[HSE06] BaAu2SiS3Se [C2], C2 order with 50% unlike pairs: ΔE_f = -0.9 eV per atom
[MACE-MPA-0+D3(BJ) (machine-learned potential)] cadmium mercury zinc telluride CdHgZn2Te4 [Amm2], Cm ordering, 46% unlike pairs: ΔE_f = -0.3 eV per atom